Calculated properties

Within rev-vdW-DF2, TeO2Cl2 [Fdd2] is found to have a cell volume per atom of 24 Å³/atom.
Within PBEsol, YPdGeSi [Cmcm] is found to have a cell volume per atom of 18 Å³/atom.
Within HSE06, LuPt3Ge [P4mm] is found to have a bulk modulus of 137 GPa.
Ta5V3N8 [Amm2] was studied in rVV10 (remark: doubtful: it includes the strain energy of another functional's geometry), where its ΔHf equals -1.1 eV/atom.